A (11$\bar{2}$0)-oriented surface of barium metatantalate (BaTa$_{2}$O$_{6}$) (P$\bar{3}$1m) (10.7 Å film) was studied in MACE-MPA-0+D3(BJ) (machine-learned potential), where its surface energy equals 0.95 J/m2.